Pt4Pd4Ga in I4/mmm (on the lattice of Pt4Ni4Ga) was studied in DFT-HSE06, where its density of states N(E) averaged over approximately EF ± 0.2 eV equals 0.685 states/eV per atom. monoclinic In5GaN3As3 in Cm was studied in MACE-MPA-0 (machine-learned potential), where its V/N equals 21.0 Å3/atom. tetragonal Ag8Al in I4/mmm was studied in DFT-PBEsol (remark: without LO-TO splitting), where its highest phonon wavenumber at q = 0 (without LO–TO splitting) equals 202 cm⁻¹. tetragonal Sc4FePt in P4/mmm was studied in PET-OMat-S (machine-learned potential), where its B0 equals 66 GPa.